Task: estimate the PET-OMat-S (machine-learned potential) result for the In-Pb compound In₂Pb (Fd-3m, no. 227).
Answer: lowest optical phonon frequency at Γ (imaginary shown as negative) -32.43 cm⁻¹

Task: estimate the DFT-PBE result for La₂YScO₆ (lanthanum yttrium scandium oxide) (P3m1, no. 156).
Answer: ε_s 28.2

Task: estimate the rigid-ion Morse (force field) result for Mg3ZnO4 (P-3m1) (P-3m1 order with 50% unlike pairs).
Answer: energy difference ΔE with respect to the P-6m2 ordered configuration -0.011 meV per atom

Q: What does r2SCAN+D3(BJ) give for FPZn₂ (P-6m2, no. 187)?
A: The near-Fermi-level density of states (DOS, window half-width ≈ 0.2 eV) is 0.054 states/eV per atom.